DFT results

CoNiCu2 (Pmm2), +1.5% uniaxial strain along [001], other dimensions held by PBE → magnetization M 0.51 μ_B/atom
AgAl2CuNi2 (Amm2, No. 38) by EAM (force field) (remark: doubtful: it relaxed to a cell whose proportions differ from the given one's by over 8%) → atomic volume 16.6 Å3/atom
2H-AuAlO2 (P63/mmc), +0.5% biaxial strain in the (0001) plane by SevenNet-0 (machine-learned potential) → atomic volume 11.6 Å3/atom
Se4WZr (P3m1, No. 156), on the lattice of WPtSe4 by r2SCAN+rVV10 → density of electronic states g(E) within roughly 0.2 eV on either side of the Fermi level 0.311 states/eV per atom
Al3GaN4 (Pm, No. 6), +1.2% uniaxial strain along [100] by PET-OMAD-S (machine-learned potential) → atomic volume 10.8 Å3/atom
NbS4W (P-6m2, No. 187), +1% biaxial strain in the (0001) plane by PBE+D3(BJ) → density of electronic states g(E) within roughly 0.2 eV on either side of the Fermi level 0.435 states/eV per atom, strain energy 2.976 meV per atom, avg. in-plane stress (+ = tension) 2.626 GPa
O6Pb2ScTa (Pmm2, No. 25), -2% biaxial strain in the (001) plane by PBEsol → strain energy 10.87 meV per atom, avg. in-plane stress (+ = tension) -6.304 GPa
AuCu2InSn2 (I4mm, No. 107), on the lattice of AgCu2AuSn2 by PBEsol → average nearest-neighbor distance 2.681 Å, average of the 10 shortest interatomic distances from the In site 2.847 Å